Computed values

pair of neutral Br and Pb atoms in vacuum, lowest-energy state found, with respect to the isolated atoms / scalar-relativistic r2SCAN (remark: not checked against measurements; lacks spin-orbit coupling, which matters here) / interatomic potential energy U(r) at r = 1.1 Å: 163.2 eV / interatomic potential energy U(r) at r = 1.2 Å: 106.8 eV / interatomic potential energy U(r) at r = 1.3 Å: 70.64 eV / interatomic potential energy U(r) at r = 1.4 Å: 46.78 eV / interatomic potential energy U(r) at r = 1.5 Å: 30.66 eV / interatomic potential energy U(r) at r = 1.6 Å: 19.61 eV